bare Co(0001), ordered monolayer of the alcohol C10H5F17O (R-OH → RO* + ½ H2, R = 1H,1H,2H,2H-perfluorodecyl), 3.17 molecules per nm², 1 per cell by optB88-vdW on rev-vdW-DF2 geometries (remark: this kind of calculation missed its lab check; such changes were mostly too negative; noisy by about 0.05 eV) -> WF shift vs. uncoated substrate -0.58 eV
monoclinic gallium sesquioxide, Ga vacancy defect complexed with a Sn-for-Ga substitution, charge 0, spin 1, on the Ga site with 4 O at a mean 1.84 Å and the Ga site with 4 O at a mean 1.84 Å, about C2h symmetry, nucleus: Ga with 6 O at 1.92 to 2.08 Å, 1.98 Å from the atom with the most spin, mean of 4 alike by r²SCAN on HSE06 geometries (remark: the isotropic part lacks core polarization; in a test radical the isotropic part was over 25% off the all-electron value) -> A_iso(⁶⁹Ga) -44.4 MHz, b(⁶⁹Ga) (axial hf term, A∥ = a + 2b) -0.34 MHz
monoclinic hafnium(IV) oxide (P21/c), W-for-Hf substitution complexed with a Ca-for-Hf substitution, in its lowest form at each charge by r2SCAN (remark: not checked against measurements) -> V_rel (q = 0) 1.6 Å³, formation energy sensitivity to equibiaxial tensile strain in the (001) plane for the defect with charge 0, ∂E_form/∂ε -63 meV/%, strain derivative of the defect formation energy under uniaxial tension along [100], charge state 0 -28 meV/%
C54 TiSi2 with Ta substituted on Ti sites at the (131) twin boundary, substituting for Ti 3.2 Å from the boundary plane, one solute atom per 0.73 nm², with a the shortest axis and c the longest by r2SCAN (remark: not checked against measurements) -> segregation energy relative to a substitutional site in bulk TiSi2 (negative = favorable segregation) 0.09 eV
α-Al2O3 (surface orientation (0001), no adsorbates), ordered monolayer of the phosphonic acid C6H2F5O3P (R-PO(OH)2 → RPO3H* + H*, R = pentafluorophenyl, H* on a surface anion), 3.41 molecules per nm², 2 per cell by r²SCAN+rVV10 on rev-vdW-DF2 geometries (remark: not checked against measurements; protons moved, so the layer isn't quite the equation's product; includes a rearrangement of the surface) -> energy change per molecule on reaction of the gas with the uncoated surface (negative if energy is released) -4.31 eV
pristine Cu(111) after an uptake of 13.7 H atoms nm⁻², recoil ejection of H from the surface, kick along the outward normal to the H atom, which has 3 H-Cu bonds to the surface and is outermost, 0.66 nm² cell at 0 K by r²SCAN molecular dynamics (remark: not checked against measurements) -> estimated outward kinetic energy Ek retained by the hydrogen atom after ejection by a recoil of 2.76 eV 0.07 eV, estimated outward kinetic energy Ek retained by the hydrogen atom after ejection by a recoil of 4.046 eV 1.36 eV
surface reaction CHC(O)CCHO_ads → CC(O)CCHO_ads + H_ads on single-crystal Ir(100) by harmonic transition-state theory on optB88-vdW//rev-vdW-DF2 (remark: the same calculation in rev-vdW-DF2 missed its lab check on barriers) -> log10 of the forward rate coefficient in s⁻¹ at 200 °C 2.9, log10 of the forward rate coefficient in s⁻¹ at 300 °C 4.7, log10 of the forward rate coefficient in s⁻¹ at 400 °C 6.1, log10(k_rev/s⁻¹) at 300 °C, per site at unit coverages 6.5
O3 on C2H5-precovered Ru(0001) (4.9 C2H5/nm²), 1.02 nm² cell by rev-vdW-DF2 (remark: includes a transfer of charge that depends on the cell, and is probably overstated; an adsorbed state may be short-lived; only a state on top of the layer, and a chemisorbed one may have been missed; it may split as it lands; the layer has a lower arrangement that the search missed; the search may have missed a lower arrangement of the layer) -> longest O-O bond length in the adsorbate 1.35 Å
α-cristobalite SiO2(101) with 4.9 single silanols per nm², band of the Si-O stretch of OH bonded to Si (mixed with the bend of OH bonded to Si; motion of the slab's own bonds; 5 modes per cell) at the reacting site before the step O-SiMe3* + Sn(NMe2)4 → O-Sn(NMe2)3* + SiMe3(NMe2) (earlier: SiMe3(NMe2) binds at O-H and loses NMe2 as HNMe2), 1.6 nm² cell by r²SCAN+rVV10 -> ⟨d⟩ of the stretching bonds 1.630 Å, axial component of the bond's Cartesian interatomic force constant 26.3 eV/Å², portion of the band attributable to the stated motion 54 %
SiO2 on the polar faces of 4H-SiC, C atom (bonded to 1 C at 1.57 Å and 3 Si at 1.92 to 1.94 Å; 1.7 Å from the defect's centre; 5.9 Å into the 4H-SiC from the interface at the C face (000-1) of 4H-SiC) at a Si vacancy (charge +1; spin moment 1 μB; 6.4 Å into the 4H-SiC from the interface at the C face (000-1) of 4H-SiC) in a stack by HSE06 ΔSCF (remark: atoms' shifts narrowly missed their lab check; one small model of the interface; the mean of any spin-split line; atoms move off their sites) -> C 1s core-level shift relative to the mean binding energy inside defect-free 4H-SiC 1.12 eV
tetragonal (P42/nmc) HfO2 with Mg on 6.25% of the cation sites and Nb on 12.5% of the cation sites, stress-free, one quasi-random Hf26Nb4Mg2O64 cell by r²SCAN+rVV10 (remark: the tetragonal cell is distorted, and is tetragonal only on average) -> effective coordination number of niobium 5.6, average length of bonds to Nb 1.992 Å, effective coordination number of hafnium 6.5, average length of bonds to Hf 2.127 Å, effective coordination number of magnesium 4.9, average length of bonds to Mg 2.057 Å
V_O defect in the interface region of a-Y2O3 on a-SiO2, 5.6 Å into the amorphous SiO2 from interface 1, at a site bonded to 2 Si by HISS (remark: one site in one model; a metastable level in HSE06; includes a wider rearrangement of the stack; the same calculation in HSE06 missed its lab check) -> (+1/0) charge transition level above the VBM of amorphous Y2O3 1.10 eV
tungsten monocarbide (P-6m2), Re diffusing by the vacancy mechanism, on W's site, paired with a vacancy of W by PBEsol on r²SCAN geometries (remark: not checked against measurements) -> binding energy of the solute–vacancy pair (positive values mean binding) 0.13 eV
amorphous Ga-Zn-O with Ga:Zn = 1:1, O atom (neighbours Ga at 1.87 Å (which has 4 O), Ga at 1.90 Å (5 O), Zn at 1.96 Å (4 O)), defect-free, quenched sample 2, 1 eV broadening, energy scale calibrated to ZnO's measured peak by r²SCAN with a full core hole (remark: such values missed their lab check; a learned potential made the glass) -> oxygen K-edge XAS onset (0.25 Mb cross-section threshold) 532.26 eV, O K-edge absorption centroid position in the 528–548 eV window 539.29 eV, 1st peak energy in O K-XANES (of 3 peaks) 534.4 eV, photon energy of O K-edge absorption peak 2 of 3 541.8 eV, O K-edge photoabsorption peak location (no. 3 of 3) 544.1 eV
a-SnO2, reaction Sn-O + H2 → Sn-H + H-O of one molecule with one Sn-O bond, at one 2.03 Å bond picked as typical, with the attacked Sn bonded to 6 O, and the leaving O to 3 Sn at angles of 107° and 127° to the bond, at the transition state by r²SCAN+rVV10 (remark: a learned potential made the glass; reducing the cations instead may be far more favourable; the attacked bond doesn't fully break) -> Bader charge on Sn at the site of attack 2.48 e, Bader charge on the leaving O atom -1.25 e, atoms-in-molecules (AIM) net charge of the molecule's attacking hydrogen -0.36 e, partial charge (Bader) on the transferred H 0.42 e
pristine Ag(111) surface, etch step CF4(g) → CF3 (on 1 Ag) + F (on 3 Ag) (CF4 breaking its C-F bond), 1.15 nm² cell by r²SCAN+rVV10 (remark: not checked against measurements) -> adsorption energy before reaction (negative if bound) -0.21 eV, reaction energy with the separated reactants as the zero of energy 0.45 eV